Q: What does r2SCAN+U give for GaPuO3 in Pnma?
A: The electric field gradient V$_{zz}$ at Ga is -1.01 ×10²¹ V/m², the EFG asymmetry (Ga) is 0.84, the Ga quadrupolar coupling constant C$_{Q}$ (absolute value) is 4.19 MHz and the highest zero-field quadrupole resonance frequency of the Ga nuclei is 2.33 MHz.

Task: estimate the r2SCAN+U+rVV10 result for BiCu$_{2}$Cl$_{6}$ in C2, #5.
Answer: mean atomic volume 24.6 Å^3/atom